rhombohedral Hg1 Se2 Te3 Zn4 [R3m, rhombohedral] / rMS-RPBEl (remark: doubtful: it includes the strain energy of another functional's geometry) / E<sub>form</sub> -0.42 eV atom⁻¹
tetragonal C1 S2 [P4<sub>2</sub>/mnm, tetragonal] / DFT-LDA (remark: doubtful) / harmonic mean of the directional hole effective masses 0.892 mₑ
cubic Cs1 N2 Sb1 [Fd-3m, cubic], pressure: 2 GPa / MACE-MPA-0 (machine-learned potential) / volume per atom 22.2 Å3/atom
monoclinic F4 K2 O2 Os1 [C2/m, monoclinic] / r2SCAN meta-GGA (remark: doubtful: two programs disagree under PBEsol) / E<sub>form</sub> -2.21 eV atom⁻¹
tetragonal K3 Ni1 O2 [P4<sub>2</sub>/mnm, tetragonal], under biaxial strain of -1% in the (110) plane / HSE06 hybrid DFT / total magnetic moment per atom 0.17 μB per atom
monoclinic Br2 I4 Nb1 Rb2 [C2/m, monoclinic], under uniaxial strain of +0.5% in the [100] direction / DFT (PBEsol) / volume per atom 36.8 Å3/atom
C16H24Br4CuN2 [C2] / DFT-LDA / highest spin moment of any atom 0.412 μB
In4GaAs3P2 [Imm2] / r2SCAN meta-GGA / volume per atom 21.3 Å3/atom